Computed values

## Mo6PtCu (space group Pm-3)
vdW-DF-C09 results
remark: doubtful: it includes the strain energy of another functional's geometry
formation energy from the elements: 0.01 eV atom⁻¹

## orthorhombic GeNiTi (space group Pnma)
HSE results
remark: doubtful: it includes the strain energy of another functional's geometry
formation energy from the elements: -0.73 eV atom⁻¹

## tetragonal AlNaS₄Sn (space group I4̄)
HSE results
formation energy from the elements: -0.95 eV atom⁻¹

## hexagonal NPdTi₂ (space group P6₃/mmc)
PET-MAD-S 1.6 (machine-learned potential) results
formation energy from the elements: -1.30 eV atom⁻¹

## tetragonal AsMg₂Na₂P (space group P4mm)
LDA results
remark: doubtful: it includes the strain energy of another functional's geometry
formation energy from the elements: -0.66 eV atom⁻¹

## tetragonal LiInO₂ (lithium indate) (space group I4̄2d)
r2SCAN+D3(BJ) results
formation energy from the elements: -1.89 eV atom⁻¹

## rhombohedral CNNbTi (space group R3m)
HSE results
formation energy from the elements: -1.20 eV atom⁻¹

## monoclinic ScAsO₄ (scandium orthoarsenate) (space group P2₁/c)
r2SCAN+rVV10 results
remark: doubtful: it includes the strain energy of another functional's geometry
formation energy from the elements: -2.47 eV atom⁻¹

## Ti6Ga2C (space group Fm-3m)
HSE results
remark: doubtful
formation energy from the elements: -0.52 eV atom⁻¹

## cubic TiTe₂ (titanium(IV) telluride) (space group Fd3̄m)
r²SCAN results
formation energy from the elements: -0.80 eV atom⁻¹
measured: TiTe2 (P-3m1): formation enthalpy -50.9 kcal/mol, or -0.736 eV/atom

## trigonal H₂S₂Sr (space group P3̄m1)
RPA@r2SCAN results
formation energy from the elements: -1.12 eV atom⁻¹

## tetragonal AgHg₂InTe₄ (space group I4̄2m)
PET-OMAD-S (machine-learned potential) results
formation energy from the elements: -0.17 eV atom⁻¹